First-principles data

DFT (PBEsol) run on cubic Ag3 Pt1 (space group No. 221), uniaxially strained by +3% along [111] (remark: doubtful) finished: mean carrier speed at the Fermi energy = 8.892 10⁵ m/s
DFT (PBEsol) run on orthorhombic Pt1 W1 (space group No. 51) finished: mean carrier speed at the Fermi energy = 4.020 10⁵ m/s, Voigt–Reuss–Hill shear modulus = 164.3 GPa, VRH Young's modulus = 422.8 GPa, VRH Poisson's ratio = 0.287, longitudinal sound velocity vl (polycrystalline) = 5.128 km/s, transverse elastic wave velocity in the polycrystal = 2.805 km/s
DFT (r2SCAN) run on orthorhombic nickel monophosphide (NiP) (space group No. 63) finished: mean carrier speed at the Fermi energy = 6.881 10⁵ m/s
r2SCAN+SOC run on rhombohedral Al2 In1 (space group No. 166) (remark: doubtful) finished: mean carrier speed at the Fermi energy = 11.03 10⁵ m/s
DFT (r2SCAN) run on HgCu (space group P-6m2) (remark: doubtful) finished: mean carrier speed at the Fermi energy = 12.37 10⁵ m/s
DFT (LDA) run on tetragonal iridium monosilicide (IrSi) (space group No. 129) (remark: doubtful) finished: mean carrier speed at the Fermi energy = 4.518 10⁵ m/s
rSCAN run on orthorhombic Ir1 Mo2 Rh1 (space group No. 47) finished: mean carrier speed at the Fermi energy = 6.473 10⁵ m/s
LDA (VWN)+SOC run on rhombohedral Ca1 Cu2 Sn1 (space group No. 166) (remark: doubtful) finished: mean carrier speed at the Fermi energy = 7.909 10⁵ m/s
DFT (PBEsol) run on tetragonal Cr1 Nb2 Zn1 (space group No. 123) (remark: doubtful) finished: mean carrier speed at the Fermi energy = 3.429 10⁵ m/s
MS2 run on tetragonal Ag2 Ca1 In1 (space group No. 123) (remark: doubtful) finished: mean carrier speed at the Fermi energy = 7.751 10⁵ m/s
PBEsol+D3 run on hexagonal aluminum antimonide (AlSb) (space group No. 194) finished: mean carrier speed at the Fermi energy = 8.459 10⁵ m/s, energy difference ΔE with respect to the zincblende phase = 107.5 meV per atom
DFT (r2SCAN) run on Ba3Ca (space group P-6m2) (remark: doubtful) finished: mean carrier speed at the Fermi energy = 2.073 10⁵ m/s
DFT (PBEsol) run on cubic In1 Mg1 Rh2 (space group No. 225) (remark: doubtful) finished: mean carrier speed at the Fermi energy = 6.880 10⁵ m/s
hybrid DFT (HSE06) run on AlGeS2 (space group R-3m), on the lattice of AlSnS2 finished: mean carrier speed at the Fermi energy = 6.481 10⁵ m/s
rSCAN run on AuInGa2 (space group P4/mmm), on the lattice of AuInSn2 (remark: doubtful) finished: mean carrier speed at the Fermi energy = 8.382 10⁵ m/s
MS-PBEl run on L12 Ni3Ge (space group No. 221), under biaxial strain of -4.5% in the (111) plane finished: mean carrier speed at the Fermi energy = 1.786 10⁵ m/s, energy relative to the unstrained structure = 68.12 meV per atom, average in-plane normal stress (+ tensile, − compressive) = -25.02 GPa